Crystal  Symmetry  Case  Theory  Remark  Minimum principal value of the onsite force-constant tensor Φii of the iodine atom [eV/Å²]  Intermediate principal on-site spring constant k_mid of iodine [eV/Å²]  Largest eigenvalue of the on-site force-constant matrix of I [eV/Å²]
cubic diamond (C)  -  substitutional I dopant, charge state +1  r²SCAN  -  40.5  54.5  54.5
4H-SiC  P63mc  I on C's site, 4H polytype, hexagonal (h) C site, charge +3  HSE  from a small supercell, whose images affect the defect strongly  20.5  20.8  20.8